First-principles data

| compound | symmetry | theory | result |
|---|---|---|---|
| monoclinic Tl2HfS3 | P2_1/m | r2SCAN | net spin moment 0.00 μB/atom |
| orthorhombic K2Co2O5 | Cmce | r2SCAN+U | bulk modulus K 42 GPa |